A neutral vacancy on the nitrogen sublattice (V_N) in N4TaZr3 [P-6m2] (N-rich) was studied in r2SCAN meta-GGA, where its ΔEf equals 2.1 eV.
A neutral vacancy on the copper sublattice (V_Cu) in Au8Cu4Sr [I4/mmm] (Cu-rich) was studied in r2SCAN meta-GGA, where its ΔEf equals 0.8 eV.
Within r2SCAN meta-GGA, a neutral O vacancy in Cu4O(AsO4)2 [P-1] (O-rich) is found to have a ΔEf of 2.1 eV.
Within r2SCAN meta-GGA, a neutral vacancy on the zinc sublattice (V_Zn) in CdSe2Zn [P-4m2] (Zn-rich) is found to have a ΔEf of 3.8 eV.
A neutral O vacancy in Ra5Nb5O17 [Immm] (O-rich) was studied in r2SCAN meta-GGA, where its ΔEf equals 4.8 eV.
A neutral Ag vacancy in Ag2In2TeS3 [C2] (Ag-rich) was studied in r2SCAN+rVV10, where its ΔEf equals 0.8 eV.
A neutral vacancy on the hafnium sublattice (V_Hf) in HfPt2Si [Cmcm] (Hf-rich) was studied in DFT (PBEsol), where its ΔEf equals 3.0 eV.
A neutral vacancy on the zirconium sublattice (V_Zr) in Cl7TeZr3 [P3m1] (Zr-rich) was studied in r2SCAN+rVV10, where its ΔEf equals 2.3 eV.
A neutral N vacancy in Ga3AlN4 [P-4m2] (N-rich) was studied in r2SCAN meta-GGA, where its ΔEf equals 4.1 eV.
A neutral Zn vacancy in MgZn3S4 [P-43m] (Zn-rich) was studied in r2SCAN meta-GGA, where its ΔEf equals 4.9 eV.
A neutral vacancy on the oxygen sublattice (V_O) in mullite-type Al2Bi2Fe2O9 (O-rich) was studied in r2SCAN meta-GGA, where its ΔEf equals 3.9 eV.
Within r2SCAN+rVV10, a neutral Pd vacancy in K2Pd3S4 [Fddd] (Pd-rich) is found to have a ΔEf of 2.2 eV.
Within r2SCAN meta-GGA, a neutral Al vacancy in Os3AlSi2 [P4/mmm] (Al-rich) is found to have a ΔEf of 3.6 eV.
Within r2SCAN meta-GGA, a neutral vacancy on the oxygen sublattice (V_O) in CaSnO3 (calcium stannate) [Pnma] (O-rich) is found to have a ΔEf of 4.8 eV.
A neutral vacancy on the tellurium sublattice (V_Te) in HgMg2Te3 [Cc] (Te-rich) was studied in r2SCAN+rVV10, where its ΔEf equals 2.2 eV.
Within r2SCAN meta-GGA, a neutral vacancy on the aluminum sublattice (V_Al) in Al2GeN4Zn [Pmn21] (Al-rich) is found to have a ΔEf of 9.5 eV.
Within r2SCAN meta-GGA, a neutral Ca vacancy in CaZrN2 [R-3m] (Ca-rich) is found to have a ΔEf of 5.5 eV.
Within r2SCAN meta-GGA, a neutral O vacancy in BiMn2O5 [Pbam] (O-rich) is found to have a ΔEf of 3.1 eV.
Within DFT-LDA, a neutral Ga vacancy in Cr2GaC MAX phase [P63/mmc] (Ga-rich) is found to have a ΔEf of 1.6 eV.
Within r2SCAN meta-GGA, a neutral vacancy on the oxygen sublattice (V_O) in Ag2MoO4 (silver molybdate) [Fd-3m] (O-rich) is found to have a ΔEf of 3.4 eV.
Within r2SCAN+rVV10, a neutral vacancy on the aluminum sublattice (V_Al) in monoclinic strontium aluminate (Al-rich) is found to have a ΔEf of 12.5 eV.
Within HSE06 hybrid DFT, a neutral vacancy on the oxygen sublattice (V_O) in Ag2O3 (silver(III) oxide) [Fdd2] (O-rich) is found to have a ΔEf of 0.1 eV.
Within r2SCAN meta-GGA, a neutral vacancy on the lanthanum sublattice (V_La) in AgAl2La [Cmcm] (La-rich) is found to have a ΔEf of 4.3 eV.
Within r2SCAN meta-GGA, a neutral vacancy on the nitrogen sublattice (V_N) in N4TaZr4 [I4/m] (N-rich) is found to have a ΔEf of 3.8 eV.